Calculated properties

monoclinic Ba₂Zn₃In₂ [C2/m], Al_Zn defect (4-fold site), 1-in-12 replacement / optB88-vdW (remark: doubtful: it includes the strain energy of another functional's geometry) / substitution energy -0.34 eV
BeO [P42/mnm], Si substituting for Be, 1 in 16 / r2SCAN meta-GGA / lattice constant a 4.717 Å / lattice constant c 2.691 Å / mean distance from the doped site to its 4 nearest neighbours 1.945 Å / change in volume per atom 4.738 %
hexagonal Ti₃Ir₂Ge₃ [P6̄2m], Si_Ge defect, 1-in-9 replacement / MACE-MPA-0 (machine-learned potential) / substitution energy -0.25 eV
tetragonal HfTa₂Al₂ (101) [P4/mbm], film thickness 10.8 Å / rMS-RPBEl / density of states within about 0.2 eV of the Fermi level 0.697 states/eV per atom
cubic V₄SbSe₈ (001) [F4̄3m], film thickness 10.2 Å / HISS / largest spin moment on one atom 2.078 μB
tetragonal CaPt₇Bi₂P₂ [I4/mmm], Cu_Pt defect (12-fold site), 1-in-14 replacement / r2SCAN meta-GGA / lattice constant a 3.988 Å / lattice constant c 29.24 Å / mean distance from the doped site to its 12 nearest neighbours 2.891 Å / change in volume per atom -0.355 %
tetragonal CaCu₄P₂ (001) [P4₂/mnm], film thickness 5.6 Å / DFT (PBEsol) / surface energy 1.33 J/m²
rhombohedral SrY₂Al₉ [R3̄m], V_Al⁰ defect (site 1 of 3), 48-atom simulation cell / DFT-LDA / density of states within about 0.4 eV of the Fermi level 0.457 states/eV per atom
tetragonal RuCoNi (110) [I4mm], film thickness 10.8 Å / HSE03 (remark: doubtful) / work function 4.29 eV
trigonal HfTa₂NbN₄ [P3m1] / HISS / density of states within about 0.4 eV of the Fermi level 0.178 states/eV per atom
tetragonal ScHfIr₂ (110) [P4/mmm], film thickness 8.8 Å / r2SCAN meta-GGA / mean distance to the nearest neighbour 2.732 Å / distance between the film's outermost nuclei 6.976 Å / shortest distance between two atoms 2.631 Å
ZrRuSb [F-43m], Si substituting for Sb, 1 in 8 / r2SCAN meta-GGA / lattice constant a 6.284 Å / mean distance from the doped site to its 4 nearest neighbours 2.660 Å / change in volume per atom -1.409 %
Co4Pt3Ni [Immm], (010) surface, 9.3 Å film / HISS / theoretical band gap 0.00 eV
tetragonal Sc₅Sb₄Te (001) [I4/m], film thickness 5.8 Å / DFT (PBEsol) / density of states within about 0.2 eV of the Fermi level 0.413 states/eV per atom
trigonal Mo₇CrN₈ [P3m1] / r2SCAN meta-GGA / formation energy -0.50 eV per atom
tetragonal Ru₂RhNi₂Al₅ [P4mm] / PET-OMat-S (machine-learned potential) / volume 13.0 Å³ per atom